Computed values

According to r2SCAN ΔSCF on r2SCAN+rVV10 geometries, a C atom (bonded to 3 H and N; one of 2 alike) of intact adsorbed SiMe3(NMe2) on fluorinated monoclinic HfO2(001) surface with 7.6 bridging F atoms per nm² (at a coverage of 0.95/nm²) (remark: not checked against measurements; one of several forms of this termination; the surface is metastable, as it has a lower form) has a C 1s core-electron binding energy (CEBE) relative to that of C with 3 H and one N as bonded neighbours in the free Me3SiNMe2 molecule of -0.25 eV, an initial-state component of the C 1s chemical shift with respect to C with one N and 3 H neighbours in N,N-dimethyltrimethylsilylamine vapour of 0.95 eV and a screening part of the carbon 1s core-level shift measured from C with 3 H and one N as bonded neighbours in SiMe3(NMe2) vapour of -1.20 eV. According to r2SCAN ΔSCF on r2SCAN+rVV10 geometries, a C atom (bonded to 3 H and N; one of 8 alike) of intact adsorbed Zr(NMe2)4 on dehydrated a-SiO2 (strained, exposed Si sites, 1.4 free OH nm⁻²) (at a coverage of 0.69/nm²) (remark: not checked against measurements; one small patch, and a learned potential made the glass; the surface is metastable, as it has a lower form) has a C 1s core-level binding-energy shift relative to C bonded to 3 H and N in gaseous Zr(NMe2)4, averaged over 8 such atoms of 0.81 eV, an initial-state part of the C 1s shift (relative to C bonded to 3 H and N in gaseous Zr(NMe2)4, a mean over 8 such atoms) of 1.53 eV and a final-state (screening) part of the C 1s shift relative to C bonded to 3 H and N in gaseous Zr(NMe2)4, a mean over 8 such atoms of -0.72 eV.